scalar-relativistic r2SCAN predicts that an isolated pair of neutral Ne and Cs atoms (lowest electronic state found, classical scattering by the repulsive part of the potential, Cs striking Ne at rest, by laboratory energy) (remark: not checked against measurements; the basis may hold a barely bound electron too tightly) has a cross-section for nuclear stopping at an energy of 22758 eV of 2590 eV Å².